HISS predicts that Mo$_4$Se$_3$ in R$\bar{3}$m (in the Bi$_4$Se$_3$ lattice) has a magnetic moment of 0.89 μB per atom.